Crystal & Case & Theory & Remark & Sc 2p BE shift referenced to the scandium-on-aluminum defect with charge 0 [eV] \\
\hline
aluminium nitride & (Sc$_{Al}$ + Ti$_{Al}$) complex, charge +1, atom: Sc with 4 N at 2.03 to 2.08 Å, part of the defect & PBEsol ΔSCF on r2SCAN geometries & such values missed their lab check, which had only other elements & 0.60 \\